DFT results

a-In–Ga–Zn–O with cation ratio In:Ga:Zn = 3:2:1, O atom (bonded to 1 In and 2 Ga; to 2 In and 2 Ga without the defect; 1.53 Å from the defect) at interstitial H (charge -1; as a hydroxyl; nearest metals Ga at 2.3 Å, In at 2.3 Å, In at 2.6 Å, In at 2.9 Å and Ga at 2.9 Å) / DFT-r2SCAN (remark: such values missed their lab check; a learned potential made the glass; it may ionize in a larger cell; metals trap two of the electrons, and in HSE06 such forms are almost never as stable as charge +1) / C_Q(¹⁷O) -4.65 MHz / asymmetry η<sub>Q</sub> of the quadrupole coupling tensor 0.56
bare (0001) surface of α-Al<sub>2</sub>O<sub>3</sub>, Si atom (bonded to 2 H and 2 N, and to O of the surface) of intact adsorbed SiH2(NMe2)2, 0.73 nm⁻² coverage / PBEsol ΔSCF on r2SCAN+rVV10 geometries (remark: not checked against measurements; partly dissociated, with a bond stretched by over 18%; a bond of the surface opens) / core-level Si 2p3/2 binding-energy shift (relative to Si bonded to 2 H and 2 N in gaseous SiH2(NMe2)2) 0.19 eV
first intermediate on the reaction profile for Sc-O bond breaking in water with H<sub>3</sub>PO<sub>4</sub> as the etchant (Sc<sub>2</sub>O<sub>3</sub> represented by the ScF<sub>2</sub>(H<sub>2</sub>O)-OSc(OH)<sub>2</sub>(H<sub>2</sub>O) cluster), 3 further explicit waters, etchant at 1 mol/L, a path on which the metal first binds the new group; at this point: with the bond whole and a new group other than water on the metal / B3LYP-D4/C-PCM / internuclear distance of the scissile Sc–O bond to the leaving group 2.101 Å
3C-SiC (F-43m), V<sub>C</sub>-Al<sub>Si</sub>, charge-state-specific ground-state geometry / DFT-HSE06 (remark: not checked against measurements) / lowest eigenvalue of the elastic dipole tensor in charge state 0 (positive for lattice expansion) -2.8 eV / second-largest principal component of the elastic dipole tensor for charge state 0 (positive if the defect expands the lattice) -2.6 eV / highest principal component of the elastic dipole tensor, P<sub>max</sub> (charge state 0, positive for expansion of the host) 10.9 eV
bare W(110) slab, N atom (bonded to 2 C and Zr) of intact adsorbed ZrCp(NMe2)3, 0.88 nm⁻² coverage / RPBE ΔSCF on r2SCAN+rVV10 geometries (remark: its lab check passed, but had no case like this; partly dissociated, with a bond stretched by over 18%; the hole is probably overscreened in this small cell; a charge-transfer final state, so the main line may lie higher) / N 1s core-level binding energy relative to E<sub>F</sub> (calibrated against one experimental peak) 397.99 eV
the gas-phase dissociative ionization e⁻ + Sb(OH)(OiPr)2 → Sb(OH)(OiPr) + OiPr⁺ (rearranged) + 2 e⁻ / r2SCAN-D4//ωB97X-D3(BJ) (remark: not checked against measurements) / thermodynamic threshold energy at 0 K 8.89 eV
the reaction Al(CH3CH(CH2)CH3)(Me-amd)* → Al(CH3CH(CH2)CH3)* + Me-amd* on Al/Cu-terminated η2-CuAl(001) (axes b < c < a), Me-amd: N,N'-dimethylacetamidinate / r2SCAN+rVV10//rev-vdW-DF2 (remark: the same calculation in rev-vdW-DF2 missed its lab check; a much lower path may exist) / forward activation barrier from the adsorbed reactant 1.16 eV
BaTiO<sub>3</sub>/BaZrO<sub>3</sub> superlattice (perovskite structure, (001) orientation), 2 and 2 cation planes in turn, stress-free, space group Pnc2, pseudocubic axes a ≤ b / DFT (LDA) (remark: not checked against measurements) / a-axis length 4.082 Å / unit-cell edge length b 4.082 Å / c lattice parameter 4.021 Å / V per formula unit 67.00 Å^3 / mean bridging-anion bond angle between neighbouring octahedra 170.0 deg / maximum angular distortion of the unit cell from 90° 0.2 deg
7 at.% F-doped silica glass (SiOF) modeled as Si<sub>36</sub>F<sub>8</sub>O<sub>68</sub>, reaction Si-O + HBr → Si-Br + H-O of one molecule with one Si-O bond, for one representative 1.62 Å Si–O bond, attacked Si coordinated by 4 O, leaving O by 2 Si, Si–O–Si angle 142° / r2SCAN on r2SCAN+rVV10 geometries (remark: barely checked against measurements; the glass is a bond-switching model; probably about 0.2 eV too low, to judge by coupled cluster on molecules; the highest of 2 saddles) / saddle-point energy (isolated molecule + pristine glass taken as zero) 2.08 eV / E<sub>TS</sub> − E(lowest state of the molecule beside the bond) 2.23 eV
bare Ru(0001), band of the skeletal bend at CH bonded to two C and Ru (mixed with the antisymmetric Ru-C stretch of CH bonded to two C and Ru; the 3rd highest in wavenumber of 4 such; 2 modes per cell) at the reacting site after the step RuCp2 → C10H9Ru* + H* (RuCp2 dissociates at a C-H bond of a ring), 1.0 nm² cell / rev-vdW-DF2 (remark: not checked against measurements; the product may have lower forms) / infrared intensity I<sub>⊥</sub> (per cell, field perpendicular to the surface plane) 0.1 km/mol
substitutional N on the O site in amorphous Ga-Zn-O (Ga:Zn = 2:1) / DFT-r2SCAN (remark: a learned potential made the glass; not checked against measurements, and a related check on crystals missed; a single hole may be bound too weakly) / site-to-site σ of the effective U 0.48 eV
aqueous cleavage of the Si-N bond of SiCl(OH)2-NHSiH3 (a cluster model of nitride with leftover Cl) by H2F3⁻, 3 additional explicit water molecules, 1 M etchant, associative mechanism / r2SCAN-D4/SMD//B3LYP-D4 (remark: this method missed its lab check) / ΔG(separated reactants → product complex) at 25 °C -49.5 kJ/mol
gas-phase oxidative addition of CH<sub>4</sub> at Ru(cod)(CO)<sub>2</sub> to form RuH(CH<sub>3</sub>)(cod)(CO)<sub>2</sub>, cod: 1,5-cyclooctadiene / PW6B95-D3(BJ)//ωB97X-D3(BJ) (remark: the same calculation in ωB97M-V missed its lab check on activation energies) / enthalpy of activation at 298 K (singlet pathway, from separated reactants) 75.8 kJ/mol
Ti (P63/mmc), free-standing 3.01 nm thick (0001) film, 13 atomic layers, 300 K, current along [11-20] / DFT-r2SCAN (remark: not checked against measurements; magnetic here, unlike the bulk, perhaps spuriously; functionals differ widely on its moments) / width-normalized ballistic conductance 22.5 G₀/nm / ballistic conductance normalised to cross-sectional area 0.578 ×10¹⁵ S/m² / conductance per unit cross section relative to bulk in the ballistic limit 0.944 / relative conductivity σ/σ<sub>bulk</sub> (constant-τ approximation, same τ for both) 0.874 / majority-spin fraction of the ballistic conductance 54 %
cubic BAs (F-43m), V<sub>B</sub>-C<sub>As</sub>, charge-state-specific ground-state geometry / DFT-r2SCAN (remark: not checked against measurements) / relaxation volume ΔV<sub>rel</sub> of the -2 charge state, Fermi energy at the valence band edge -12.6 Å^3 / defect relaxation volume in charge state -2 at E<sub>F</sub> = E<sub>CBM</sub> -10.3 Å^3 / biaxial strain coefficient of the defect formation energy ((001) plane, tensile positive), lowest value over all orientations, charge state -2, Fermi energy at the valence-band edge 146 meV/% / maximum dE_f/dε over defect orientations for biaxial tensile strain in the (001) plane, q = -2, E<sub>F</sub> at the VBM 219 meV/% / rate of change of the formation energy with uniaxial-stress tensile strain along [110], q = -2, Fermi energy at the valence band edge, lowest value over orientations 34 meV/% / upper limit over orientations of the formation energy vs. tensile strain slope, uniaxial stress along [110], charge -2, Fermi energy at the valence band edge 181 meV/%
free-standing (-111) slab of monoclinic (P21/c) Hf<sub>0.5</sub>Zr<sub>0.5</sub>O<sub>2</sub> with 6 cation layers, Hf/Zr alternate-plane ordering, clean, 2 Lu-for-Hf substitution and 1 V_O per 44 Å² surface unit cell, dopants in the subsurface cation plane (second from the surface) / r2SCAN+rVV10 (remark: not checked against measurements; includes a move of the O vacancy to the surface; the k-mesh can miss a band edge; 4f levels left out) / ionization energy of the surface near the dopants 6.06 eV / ionization energy I of the face farther from the dopants 6.82 eV / EA (surface nearest the dopants) 2.16 eV / E<sub>vac</sub> − E<sub>CBM</sub> at the far surface 2.92 eV / calculated band gap (counting any surface states) 3.91 eV